DFT-LDA predicts that Sc$_4$CSeS$_2$ in I4/mmm, tetragonal (remark: doubtful: the cell and its end members may not have kept one structure) has an energy of mixing from Sc4CS3 and Sc4CSe3 in the I4/mmm structure of 2.408 meV/atom.